Simulation summary

compound  symmetry  case  functional  off-center displacement of La (charge state +1) [Å]
ordered Hf₀.₅Zr₀.₅O₂  Cmmm  La_Hf defect  DD-RSH-CAM  0.40